Computed values

crystal & symmetry & theory & polar well depth [meV/atom] & barrier height ΔE for switching the polarization from +P to −P [meV/atom] \\
\hline
monoclinic WSb$_{2}$O$_{6}$ & Pc & r²SCAN, an upper bound & 11.2 & 11.2 \\